Calculated properties

triclinic Ag5Cl8Rb in P-1; HSE06; computed direct gap Eg^dir: 0.57 eV
triclinic CsCa(N3)3·H2O in P-1; HSE06; computed direct gap Eg^dir: 5.41 eV; computed Eg^SOC: 5.41 eV